Simulation summary

At the SevenNet-0 (machine-learned potential) level, hexagonal CGaHf₂ (space group P6₃/mmc) shows a lowest optical phonon at the zone centre (negative if imaginary) of 35.52 cm⁻¹. At the MACE-MPA-0 (machine-learned potential) level, rhombohedral Li₃S₃SeV (space group R3m) shows a lowest optical phonon at the zone centre (negative if imaginary) of 79.98 cm⁻¹. At the DFT (PBEsol) level, monoclinic In₂SSe₂ (space group Cm) shows a lowest optical phonon at the zone centre (negative if imaginary) of 22.75 cm⁻¹. According to DFT (PBEsol), trigonal Ge₂HfLaNi₂ (space group P3̄m1) has a lowest optical phonon at the zone centre (negative if imaginary) of 86.68 cm⁻¹, a resistivity from phonons at 300 K (in the basal plane) of 44.92 μΩ cm, a resistivity from phonons at 300 K (along c) of 44.27 μΩ cm, an electron-phonon coupling constant λ of 0.422 and an electrons' mean free path at 300 K of 4.481 nm. According to DFT (PBEsol), tetragonal Ba₂FInO₃ (space group P4/nmm) (-1% (001) biaxial strain) has a lowest optical phonon at the zone centre (negative if imaginary) of 40.76 cm⁻¹, a mean electronic relative permittivity of 3.945, a long-wavelength refractive index (mean over directions) of 1.986 and a birefringence (extraordinary less ordinary index) of -0.050. At the hybrid DFT (HSE06) level, tetragonal IrRh₂Ti₃ (space group P4/mmm) shows a lowest optical phonon at the zone centre (negative if imaginary) of 76.36 cm⁻¹. According to PET-OMat-S (machine-learned potential), Zn2Cd2Se3Te (space group Pm) has a lowest optical phonon at the zone centre (negative if imaginary) of 24.71 cm⁻¹. At the PET-OMAD-S+D3(BJ) (machine-learned potential) level, rhombohedral Bi₃GaSe₆ (space group R3m) shows a lowest optical phonon at the zone centre (negative if imaginary) of 25.92 cm⁻¹. According to hybrid DFT (HSE06), tetragonal GeN₄Sc₂Zn (space group I4̄) has a lowest optical phonon at the zone centre (negative if imaginary) of 181.4 cm⁻¹. At the DFT (r2SCAN) level, Ba2Cu3AgO4 (space group C2/m) (at 3 GPa) shows a lowest optical phonon at the zone centre (negative if imaginary) of 21.97 cm⁻¹. At the PET-OMAD-S (machine-learned potential) level, rhombohedral Ga₃InP₂Sb₂ (space group R3m) ([112̄0]–[11̄00] shear strain: +3%) shows a lowest optical phonon at the zone centre (negative if imaginary) of 28.71 cm⁻¹. At the PET-OMAD-S (machine-learned potential) level, rhombohedral CdPb₄STe₄ (space group R3̄m) (+1.6% equibiaxial strain in (0001), other strain components zero) shows a lowest optical phonon at the zone centre (negative if imaginary) of 26.93 cm⁻¹. According to DFT (r2SCAN), Co2AlGe2 (space group P-3m1) (-1% biaxial strain in the (0001) plane) has a lowest optical phonon at the zone centre (negative if imaginary) of 153.2 cm⁻¹. According to DFT (PBEsol), In2Ga2S5Se (space group C2) (-3% uniaxial strain along [100]) has a lowest optical phonon at the zone centre (negative if imaginary) of 55.95 cm⁻¹. At the DFT (PBEsol) level, orthorhombic FI₃Rb₂V (space group Immm) (lattice fixed to that of K₂VI₃F) shows a lowest optical phonon at the zone centre (negative if imaginary) of 27.94 cm⁻¹. At the HISS+SOC level, trigonal CLaN₂O₂Y (space group P3m1) shows a lowest optical phonon at the zone centre (negative if imaginary) of 110.3 cm⁻¹.